Simulation summary

GaN(0001) with 75 % Cl coverage relative to top-layer Ga, reaction Ga* + Cl* + H2O(g) → Ga(OH)* + HCl(g) at a top Ga atom (originally bonded to 3 N and 2 Cl), in-plane supercell area: 1.05 nm2
functional: ωB97M-V//r²SCAN+rVV10
remark: not checked against measurements; the polar slab has an unscreened field
reaction energy of the ligand's uptake: 0.16 eV

fluorinated (111)-oriented slab of bixbyite In2O3 with 3.4 × 10¹⁴ fluorine atoms per cm², reaction In* + F* + CH3COOH(g) → In(CH3COO)* + HF(g) at a top In atom (originally bonded to 3 O and 3 F), in-plane supercell area: 1.78 nm2
functional: rev-vdW-DF2//r²SCAN+rVV10
remark: not checked against measurements; a state may be metastable
reaction energy of the ligand's uptake: -0.07 eV

ScF3(100) at its fivefold site, reaction Sc(OiPr)* + F* + iPrOH(g) → Sc(OiPr)2* + HF(g) at a top Sc atom (originally bonded to 5 F), 1.62 nm² cell
functional: RPBE//r²SCAN+rVV10
remark: not checked against measurements; a state may be metastable; includes a rearrangement of the surface
reaction energy of the ligand's uptake: 1.26 eV

α-AlF3(01-12), six-coordinated site, reaction Al* + F* + Hacnac(g) → Al(acnac)* + HF(g) (acnac = 4-iminopent-2-en-2-olate) at a top Al atom (originally bonded to 6 F), in-plane supercell area: 1.92 nm2
functional: RPBE//r²SCAN+rVV10
remark: not checked against measurements
reaction energy of the ligand's uptake: 0.25 eV